Computed values

Ti3Zn2Al (space group Cmmm)
functional: DFT (PBEsol)
Debye temperature (elastic): 408.8 K

Ba2Pt (space group R-3m)
functional: DFT (PBEsol)
Debye temperature (elastic): 102.0 K

trigonal MoGaN<sub>2</sub> (space group P3m1)
functional: DFT (PBEsol)
Debye temperature (elastic): 485.9 K

orthorhombic ordered Mn<sub>2</sub>In<sub>0.5</sub>Al<sub>0.5</sub> (space group Cmmm)
functional: DFT (PBEsol)
Debye temperature (elastic): 513.8 K

BaAgBiS3 (space group #11)
functional: DFT (PBEsol)
Debye temperature (elastic): 229.4 K

monoclinic YSbS<sub>3</sub> (space group P2<sub>1</sub>/m)
functional: DFT (PBEsol)
Debye temperature (elastic): 311.9 K

rhombohedral Al<sub>3</sub>PO<sub>7</sub> (space group R3m)
functional: DFT (PBEsol)
Debye temperature (elastic): 789.4 K

monoclinic ZnSiPAs (space group Cc)
functional: DFT (PBEsol)
Debye temperature (elastic): 422.1 K